Relaxed structures from a DFT study of Al on Zn's site at the threading edge (a-type) dislocation in ZnO (P63mc)

They can include metastable forms and reference structures, such as a clean host or a free molecule. Learned potentials proposed many of the starting structures, and made any amorphous part.

The defect in the dipole's cell (AlO340Zn339), relaxed in r2SCAN:
680
Lattice="27.3351 0 0 1.646 28.0585 -0.0001 0 0 10.4225" pbc="T T T"
Zn 26.092 11.292 0
Zn 24.536 14.114 0.006
Zn 27.591 14.229 0.001
Zn 26.038 17.006 0.027
Zn 4.665 17.556 0.002
Zn 27.271 20.157 0.02
Zn 2.956 20.357 -0.001
Zn 24.485 22.703 0.013
Zn 20.979 22.947 0
Zn 22.808 25.533 -0.001
Zn 26.18 25.507 0.003
Zn 24.511 19.748 0.116
O 6.572 8.87 1.947
O 12.351 9.233 1.935
O 9.408 9.259 1.928
O 7.785 11.992 1.942
O 13.968 11.976 1.944
O 10.884 12.118 1.946
O 23.043 17.023 1.942
O 19.477 0.247 1.982
O 22.854 0.161 1.983
O 26.226 0.181 1.982
O 2.323 0.318 1.977
O 16.046 0.444 1.979
O 5.78 0.509 1.977
O 12.615 0.634 1.982
O 9.216 0.658 1.982
O 0.583 2.936 1.973
O 21.179 2.918 1.975
O 24.541 2.886 1.974
O 17.795 3.035 1.975
O 4.008 3.073 1.972
O 14.361 3.245 1.979
O 7.466 3.282 1.979
O 10.915 3.456 1.993
O 22.884 5.641 1.969
O 26.209 5.642 1.968
O 2.221 5.721 1.966
O 19.554 5.714 1.969
O 5.617 5.884 1.966
O 16.188 5.864 1.968
O 9.084 6.189 1.981
O 12.744 6.151 1.982
O 24.545 8.448 1.964
O 21.369 8.501 1.963
O 27.725 8.497 1.962
O 3.528 8.646 1.958
O 18.235 8.64 1.959
O 15.193 8.854 1.951
O 22.998 11.325 1.963
O 26.09 11.317 1.964
O 1.819 11.462 1.962
O 19.926 11.457 1.957
O 4.835 11.689 1.953
O 16.916 11.689 1.954
O 24.555 14.17 1.963
O 21.502 14.257 1.955
O 27.562 14.281 1.964
O 3.232 14.511 1.961
O 18.511 14.528 1.955
O 6.223 14.77 1.956
O 15.518 14.765 1.953
O 9.308 14.919 1.955
O 12.444 14.916 1.954
O 26.04 17.202 2.019
O 1.651 17.322 1.962
O 20.1 17.364 1.96
O 4.649 17.569 1.967
O 17.086 17.575 1.958
O 7.733 17.715 1.961
O 14.009 17.714 1.959
O 10.873 17.763 1.96
O 24.594 19.749 2.005
O 27.213 20.008 2.028
O 21.802 20.2 1.954
O 2.935 20.347 1.966
O 18.77 20.374 1.959
O 6.07 20.476 1.964
O 9.262 20.546 1.964
O 15.652 20.488 1.961
O 12.47 20.55 1.963
O 24.495 22.661 2.023
O 27.995 22.833 1.991
O 20.98 22.932 1.989
O 4.122 23.085 1.98
O 17.56 23.139 1.975
O 7.51 23.226 1.972
O 10.861 23.282 1.971
O 14.203 23.253 1.971
O 22.815 25.506 1.996
O 26.181 25.468 1.999
O 2.282 25.62 1.985
O 19.372 25.715 1.983
O 5.741 25.822 1.977
O 15.945 25.908 1.978
O 9.165 25.963 1.976
O 12.554 25.991 1.977
Zn 22.852 2.046 2.594
Zn 19.461 2.135 2.593
Zn 26.24 2.069 2.593
Zn 2.327 2.204 2.591
Zn 16.032 2.332 2.591
Zn 5.783 2.396 2.592
Zn 12.594 2.53 2.592
Zn 9.226 2.552 2.594
Zn 0.565 4.811 2.592
Zn 21.202 4.792 2.593
Zn 24.547 4.759 2.594
Zn 3.954 4.948 2.589
Zn 17.839 4.91 2.591
Zn 14.415 5.119 2.593
Zn 7.404 5.156 2.593
Zn 10.909 5.361 2.597
Zn 22.941 7.503 2.599
Zn 26.149 7.504 2.599
Zn 2.006 7.575 2.596
Zn 19.758 7.57 2.597
Zn 5.134 7.703 2.591
Zn 16.636 7.689 2.593
Zn 8.15 7.894 2.589
Zn 13.617 7.871 2.591
Zn 24.54 10.298 2.605
Zn 27.672 10.347 2.604
Zn 21.415 10.354 2.6
Zn 3.413 10.496 2.596
Zn 18.337 10.492 2.595
Zn 6.428 10.716 2.585
Zn 15.329 10.704 2.586
Zn 9.368 11.084 2.598
Zn 12.386 11.062 2.601
Zn 22.989 13.166 2.603
Zn 26.096 13.151 2.614
Zn 1.822 13.306 2.6
Zn 19.909 13.303 2.595
Zn 4.83 13.539 2.591
Zn 16.92 13.544 2.588
Zn 7.817 13.83 2.598
Zn 13.93 13.817 2.596
Zn 10.876 13.953 2.603
Zn 24.535 15.986 2.608
Zn 21.446 16.09 2.597
Zn 27.621 16.098 2.612
Zn 3.253 16.358 2.604
Zn 18.503 16.384 2.592
Zn 6.248 16.619 2.601
Zn 15.497 16.615 2.596
Zn 9.319 16.768 2.602
Zn 12.426 16.764 2.601
Zn 22.993 18.83 2.619
Al 25.977 18.884 2.599
Zn 1.577 19.156 2.625
Zn 20.198 19.225 2.594
Zn 4.558 19.427 2.601
Zn 17.17 19.432 2.595
Zn 7.688 19.573 2.598
Zn 10.868 19.623 2.597
Zn 14.043 19.573 2.595
Zn 22.644 21.92 2.584
Zn 26.311 21.898 2.59
Zn 2.462 22.168 2.594
Zn 19.215 22.202 2.58
Zn 5.853 22.335 2.589
Zn 15.854 22.346 2.586
Zn 9.2 22.413 2.591
Zn 12.525 22.417 2.59
Zn 24.485 24.59 2.6
Zn 27.939 24.736 2.594
Zn 21.039 24.812 2.597
Zn 4.063 24.962 2.595
Zn 17.61 25.015 2.592
Zn 7.487 25.103 2.592
Zn 14.229 25.127 2.593
Zn 10.866 25.157 2.593
Zn 22.793 27.408 2.596
Zn 26.188 27.372 2.597
Zn 2.285 27.515 2.594
Zn 19.36 27.604 2.593
Zn 5.743 27.707 2.592
Zn 9.177 27.848 2.592
Zn 15.933 27.795 2.592
Zn 12.556 27.874 2.595
Zn 10.87 8.381 2.77
O 25.991 18.815 4.372
O 8.133 7.895 4.545
O 13.626 7.871 4.549
O 9.388 11.036 4.546
O 22.852 2.064 4.583
O 26.24 2.09 4.581
O 2.326 2.229 4.579
O 19.461 2.153 4.582
O 16.032 2.35 4.583
O 5.782 2.417 4.582
O 12.598 2.533 4.588
O 9.222 2.555 4.588
O 0.562 4.831 4.573
O 21.204 4.807 4.575
O 24.546 4.776 4.575
O 17.841 4.927 4.575
O 3.951 4.968 4.572
O 14.411 5.136 4.582
O 7.408 5.176 4.58
O 10.914 5.322 4.599
O 22.942 7.511 4.567
O 26.147 7.515 4.567
O 2.001 7.584 4.562
O 19.76 7.574 4.563
O 5.127 7.707 4.553
O 16.641 7.692 4.557
O 10.862 8.062 4.603
O 24.539 10.302 4.568
O 27.673 10.349 4.567
O 21.409 10.35 4.564
O 3.419 10.491 4.561
O 18.331 10.486 4.561
O 6.434 10.719 4.552
O 15.322 10.702 4.554
O 12.364 11.008 4.551
O 22.979 13.158 4.565
O 26.099 13.153 4.573
O 1.837 13.296 4.564
O 19.899 13.296 4.56
O 4.84 13.535 4.561
O 16.907 13.534 4.559
O 7.833 13.81 4.557
O 13.912 13.792 4.557
O 10.875 13.927 4.557
O 24.536 15.966 4.555
O 21.451 16.089 4.557
O 27.617 16.085 4.564
O 3.24 16.359 4.573
O 18.5 16.372 4.562
O 6.25 16.605 4.567
O 15.489 16.6 4.564
O 12.421 16.749 4.564
O 9.321 16.754 4.565
O 23.072 18.831 4.558
O 1.497 19.168 4.588
O 20.225 19.209 4.564
O 4.537 19.411 4.575
O 17.181 19.418 4.569
O 7.681 19.563 4.572
O 10.866 19.615 4.57
O 14.045 19.562 4.569
O 26.317 21.838 4.612
O 22.659 21.907 4.612
O 2.448 22.157 4.597
O 19.218 22.196 4.586
O 5.847 22.332 4.582
O 15.855 22.345 4.578
O 9.197 22.415 4.577
O 12.525 22.418 4.577
O 24.49 24.586 4.61
O 21.044 24.815 4.596
O 27.936 24.752 4.594
O 4.056 24.974 4.587
O 17.614 25.024 4.585
O 7.483 25.115 4.582
O 14.23 25.137 4.581
O 10.865 25.167 4.58
O 22.792 27.419 4.593
O 26.189 27.388 4.593
O 2.285 27.538 4.585
O 19.361 27.619 4.586
O 5.74 27.728 4.582
O 15.935 27.807 4.584
O 9.174 27.861 4.583
O 12.555 27.885 4.584
Zn 9.137 6.232 5.143
Zn 12.701 6.175 5.15
Zn 22.851 0.185 5.204
Zn 26.227 0.21 5.201
Zn 19.473 0.27 5.199
Zn 2.326 0.35 5.197
Zn 5.783 0.536 5.196
Zn 16.043 0.465 5.196
Zn 12.615 0.645 5.196
Zn 9.215 0.669 5.197
Zn 21.177 2.935 5.197
Zn 24.541 2.904 5.198
Zn 0.586 2.957 5.193
Zn 4.013 3.097 5.19
Zn 17.791 3.053 5.192
Zn 7.472 3.308 5.189
Zn 14.357 3.263 5.189
Zn 10.913 3.437 5.192
Zn 22.882 5.644 5.193
Zn 26.211 5.647 5.192
Zn 2.229 5.725 5.182
Zn 19.547 5.716 5.186
Zn 5.638 5.889 5.165
Zn 16.17 5.868 5.17
Zn 24.544 8.439 5.202
Zn 21.367 8.489 5.199
Zn 27.725 8.486 5.199
Zn 3.528 8.629 5.194
Zn 18.237 8.627 5.195
Zn 15.201 8.844 5.19
Zn 6.56 8.862 5.189
Zn 9.417 9.217 5.198
Zn 12.33 9.182 5.204
Zn 22.987 11.302 5.208
Zn 26.093 11.296 5.212
Zn 1.833 11.438 5.205
Zn 19.915 11.442 5.202
Zn 4.843 11.675 5.196
Zn 16.908 11.675 5.195
Zn 7.798 11.97 5.194
Zn 13.953 11.95 5.196
Zn 10.884 12.098 5.203
Zn 24.537 14.123 5.223
Zn 21.48 14.241 5.208
Zn 27.592 14.235 5.222
Zn 3.254 14.497 5.204
Zn 18.491 14.513 5.196
Zn 15.5 14.748 5.199
Zn 6.243 14.754 5.202
Zn 9.316 14.909 5.205
Zn 12.437 14.905 5.204
Zn 23.021 16.998 5.232
Zn 26.042 16.997 5.21
Zn 1.667 17.318 5.235
Zn 20.078 17.354 5.197
Zn 4.666 17.558 5.212
Zn 17.073 17.563 5.205
Zn 7.741 17.71 5.21
Zn 14.003 17.709 5.207
Zn 10.873 17.761 5.208
Zn 21.79 20.185 5.223
Zn 27.276 20.161 5.21
Zn 2.945 20.344 5.23
Zn 18.773 20.369 5.209
Zn 6.07 20.479 5.211
Zn 15.654 20.489 5.206
Zn 9.262 20.553 5.207
Zn 12.471 20.556 5.206
Zn 24.475 22.702 5.243
Zn 20.975 22.949 5.221
Zn 28.014 22.9 5.241
Zn 4.123 23.107 5.211
Zn 7.509 23.244 5.204
Zn 17.562 23.153 5.205
Zn 10.862 23.297 5.202
Zn 14.205 23.267 5.202
Zn 22.81 25.531 5.21
Zn 26.179 25.502 5.211
Zn 2.287 25.659 5.206
Zn 19.369 25.736 5.204
Zn 5.742 25.85 5.202
Zn 15.945 25.925 5.2
Zn 9.165 25.982 5.2
Zn 12.555 26.008 5.2
Zn 24.559 19.726 5.33
O 12.351 9.232 7.146
O 9.409 9.259 7.139
O 26.027 17.037 7.143
O 22.852 0.169 7.194
O 26.229 0.191 7.192
O 2.325 0.322 7.188
O 19.474 0.252 7.192
O 16.046 0.443 7.19
O 5.781 0.509 7.188
O 12.616 0.634 7.193
O 9.216 0.657 7.193
O 0.585 2.939 7.184
O 21.177 2.921 7.186
O 24.541 2.889 7.185
O 17.793 3.036 7.186
O 4.01 3.075 7.183
O 14.361 3.245 7.19
O 7.467 3.282 7.19
O 10.915 3.456 7.204
O 22.883 5.641 7.18
O 26.21 5.643 7.179
O 2.223 5.721 7.177
O 19.553 5.714 7.179
O 5.619 5.884 7.177
O 16.187 5.865 7.179
O 9.084 6.188 7.192
O 12.743 6.151 7.193
O 24.544 8.447 7.175
O 21.367 8.498 7.173
O 27.726 8.496 7.173
O 3.53 8.643 7.168
O 18.235 8.641 7.17
O 6.573 8.87 7.159
O 15.193 8.854 7.162
O 22.993 11.317 7.172
O 26.09 11.31 7.175
O 1.824 11.454 7.172
O 19.926 11.46 7.169
O 4.837 11.69 7.165
O 16.915 11.688 7.165
O 7.786 11.992 7.153
O 13.967 11.975 7.156
O 10.884 12.118 7.157
O 24.54 14.147 7.177
O 21.501 14.267 7.167
O 27.576 14.259 7.181
O 3.235 14.514 7.173
O 18.508 14.526 7.166
O 6.226 14.769 7.166
O 15.516 14.764 7.164
O 9.309 14.919 7.166
O 12.444 14.916 7.165
O 23.053 17.048 7.177
O 1.642 17.333 7.197
O 20.094 17.36 7.165
O 4.65 17.566 7.176
O 17.084 17.573 7.17
O 7.733 17.714 7.173
O 14.008 17.714 7.17
O 10.872 17.763 7.171
O 24.569 19.968 7.17
O 27.282 20.148 7.153
O 21.786 20.196 7.177
O 2.944 20.344 7.19
O 18.772 20.368 7.172
O 6.07 20.474 7.176
O 9.262 20.546 7.175
O 15.653 20.487 7.171
O 12.47 20.55 7.174
O 24.493 22.72 7.241
O 20.991 22.929 7.207
O 27.992 22.87 7.222
O 4.118 23.085 7.192
O 17.565 23.136 7.188
O 7.508 23.225 7.184
O 10.861 23.282 7.182
O 14.204 23.252 7.183
O 22.812 25.52 7.206
O 26.182 25.494 7.206
O 2.283 25.631 7.196
O 19.374 25.714 7.195
O 5.74 25.822 7.189
O 15.947 25.907 7.189
O 9.164 25.962 7.187
O 12.555 25.991 7.188
Zn 19.459 2.138 7.804
Zn 22.851 2.052 7.806
Zn 26.242 2.075 7.805
Zn 2.329 2.207 7.803
Zn 16.031 2.332 7.803
Zn 5.783 2.396 7.803
Zn 12.594 2.53 7.804
Zn 9.226 2.552 7.805
Zn 0.566 4.813 7.803
Zn 21.201 4.794 7.804
Zn 24.547 4.762 7.805
Zn 3.955 4.948 7.8
Zn 17.838 4.911 7.802
Zn 14.414 5.119 7.804
Zn 7.405 5.156 7.804
Zn 10.909 5.36 7.808
Zn 22.94 7.503 7.81
Zn 26.149 7.505 7.81
Zn 2.007 7.575 7.807
Zn 19.756 7.569 7.808
Zn 5.136 7.702 7.803
Zn 16.636 7.69 7.804
Zn 8.15 7.893 7.801
Zn 13.617 7.871 7.803
Zn 21.41 10.35 7.812
Zn 24.539 10.297 7.816
Zn 27.673 10.345 7.815
Zn 3.418 10.493 7.808
Zn 18.336 10.494 7.806
Zn 6.429 10.716 7.796
Zn 15.329 10.704 7.797
Zn 9.369 11.083 7.809
Zn 12.386 11.062 7.813
Zn 26.095 13.147 7.82
Zn 22.975 13.156 7.816
Zn 1.834 13.297 7.814
Zn 19.909 13.307 7.805
Zn 4.832 13.541 7.803
Zn 16.918 13.543 7.8
Zn 7.819 13.83 7.809
Zn 13.929 13.816 7.808
Zn 10.876 13.953 7.815
Zn 24.536 15.968 7.833
Zn 21.453 16.105 7.807
Zn 27.606 16.089 7.83
Zn 3.246 16.364 7.814
Zn 18.502 16.382 7.803
Zn 6.247 16.618 7.812
Zn 15.496 16.615 7.807
Zn 9.32 16.767 7.814
Zn 12.426 16.764 7.812
Zn 25.997 18.84 7.829
Zn 23.083 18.882 7.8
Zn 1.519 19.189 7.828
Zn 20.205 19.214 7.809
Zn 4.555 19.421 7.815
Zn 17.171 19.432 7.804
Zn 7.688 19.573 7.809
Zn 10.868 19.623 7.808
Zn 14.044 19.573 7.806
Zn 26.274 21.817 7.772
Zn 22.681 21.902 7.778
Zn 2.443 22.167 7.793
Zn 19.226 22.196 7.788
Zn 5.847 22.333 7.798
Zn 15.857 22.345 7.796
Zn 9.199 22.413 7.801
Zn 12.526 22.417 7.801
Zn 24.491 24.62 7.818
Zn 21.044 24.809 7.806
Zn 27.932 24.754 7.811
Zn 4.059 24.962 7.804
Zn 17.613 25.013 7.803
Zn 7.486 25.102 7.802
Zn 14.23 25.127 7.804
Zn 10.866 25.156 7.804
Zn 22.79 27.417 7.807
Zn 26.189 27.388 7.808
Zn 2.286 27.522 7.805
Zn 19.36 27.604 7.804
Zn 5.743 27.707 7.802
Zn 9.177 27.847 7.803
Zn 15.933 27.794 7.803
Zn 12.556 27.874 7.806
Zn 10.87 8.38 7.981
O 23.049 18.844 9.749
O 22.852 2.065 9.795
O 26.24 2.092 9.793
O 2.327 2.231 9.79
O 19.46 2.154 9.794
O 16.032 2.35 9.794
O 5.783 2.418 9.793
O 12.598 2.533 9.799
O 9.222 2.555 9.799
O 0.562 4.831 9.784
O 21.203 4.808 9.786
O 24.546 4.777 9.786
O 17.841 4.927 9.786
O 3.951 4.969 9.783
O 14.411 5.136 9.793
O 7.408 5.177 9.792
O 10.914 5.322 9.811
O 22.941 7.511 9.778
O 26.147 7.514 9.778
O 2.001 7.583 9.773
O 19.76 7.573 9.775
O 5.128 7.707 9.765
O 16.641 7.692 9.768
O 8.133 7.895 9.756
O 13.626 7.871 9.76
O 10.861 8.062 9.815
O 21.407 10.349 9.776
O 24.538 10.301 9.78
O 27.674 10.348 9.779
O 3.42 10.49 9.773
O 18.33 10.486 9.772
O 6.434 10.719 9.763
O 15.321 10.701 9.766
O 9.388 11.036 9.757
O 12.364 11.008 9.762
O 26.098 13.147 9.782
O 22.974 13.154 9.779
O 1.839 13.294 9.78
O 19.897 13.295 9.77
O 4.84 13.536 9.773
O 16.905 13.533 9.77
O 7.833 13.81 9.768
O 13.911 13.791 9.768
O 10.874 13.927 9.768
O 24.543 15.966 9.794
O 21.444 16.086 9.767
O 27.604 16.086 9.796
O 3.24 16.36 9.783
O 18.496 16.37 9.774
O 6.25 16.605 9.779
O 15.486 16.598 9.775
O 12.42 16.749 9.775
O 9.321 16.753 9.776
O 25.994 18.821 9.769
O 1.498 19.191 9.805
O 20.205 19.203 9.781
O 4.545 19.409 9.79
O 17.171 19.417 9.78
O 7.685 19.563 9.783
O 10.866 19.615 9.781
O 14.042 19.562 9.78
O 26.319 21.831 9.844
O 22.67 21.9 9.823
O 2.456 22.168 9.804
O 19.218 22.194 9.796
O 5.849 22.334 9.793
O 15.854 22.345 9.789
O 9.198 22.415 9.788
O 12.525 22.419 9.788
O 24.492 24.592 9.833
O 21.045 24.814 9.808
O 27.937 24.762 9.815
O 4.06 24.979 9.797
O 17.614 25.024 9.796
O 7.484 25.116 9.792
O 14.23 25.138 9.792
O 10.866 25.168 9.791
O 22.791 27.421 9.806
O 26.189 27.391 9.806
O 2.286 27.541 9.798
O 19.361 27.619 9.798
O 5.742 27.731 9.793
O 15.935 27.807 9.795
O 9.175 27.862 9.794
O 12.556 27.886 9.795
Zn 22.85 0.187 10.416
Zn 26.228 0.212 10.413
Zn 19.472 0.271 10.411
Zn 2.328 0.352 10.409
Zn 5.784 0.538 10.407
Zn 16.043 0.465 10.408
Zn 12.615 0.645 10.407
Zn 9.216 0.67 10.408
Zn 21.176 2.935 10.409
Zn 24.541 2.904 10.409
Zn 0.586 2.957 10.405
Zn 4.013 3.098 10.401
Zn 17.79 3.053 10.404
Zn 7.473 3.308 10.4
Zn 14.356 3.263 10.4
Zn 10.914 3.437 10.403
Zn 22.881 5.644 10.405
Zn 26.211 5.647 10.403
Zn 2.23 5.724 10.394
Zn 19.547 5.715 10.398
Zn 5.639 5.89 10.377
Zn 16.17 5.868 10.382
Zn 9.137 6.232 10.355
Zn 12.701 6.175 10.361
Zn 24.543 8.437 10.413
Zn 21.366 8.487 10.411
Zn 27.726 8.484 10.41
Zn 3.528 8.629 10.406
Zn 18.236 8.626 10.407
Zn 15.201 8.843 10.402
Zn 6.56 8.862 10.401
Zn 9.417 9.217 10.41
Zn 12.33 9.182 10.416
Zn 22.986 11.299 10.421
Zn 1.834 11.435 10.417
Zn 19.914 11.441 10.413
Zn 4.843 11.676 10.406
Zn 16.908 11.674 10.406
Zn 13.953 11.95 10.407
Zn 7.799 11.969 10.406
Zn 10.884 12.098 10.415
Zn 21.478 14.241 10.418
Zn 3.254 14.5 10.415
Zn 18.489 14.511 10.407
Zn 15.498 14.747 10.41
Zn 6.244 14.753 10.414
Zn 9.316 14.909 10.416
Zn 12.437 14.904 10.415
Zn 23.015 17.011 10.413
Zn 1.664 17.332 10.416
Zn 20.074 17.349 10.413
Zn 17.07 17.563 10.415
Zn 7.741 17.71 10.42
Zn 14.001 17.709 10.417
Zn 10.873 17.761 10.419
Zn 21.764 20.191 10.413
Zn 18.758 20.372 10.417
Zn 6.075 20.481 10.421
Zn 15.649 20.491 10.418
Zn 9.263 20.553 10.419
Zn 12.469 20.557 10.418
Zn 28.013 22.897 10.414
Zn 4.127 23.113 10.419
Zn 7.511 23.246 10.414
Zn 17.562 23.154 10.413
Zn 10.862 23.298 10.413
Zn 14.205 23.268 10.413
Zn 2.291 25.663 10.416
Zn 19.37 25.736 10.414
Zn 5.745 25.853 10.412
Zn 15.945 25.926 10.411
Zn 9.166 25.984 10.411
Zn 12.555 26.008 10.411
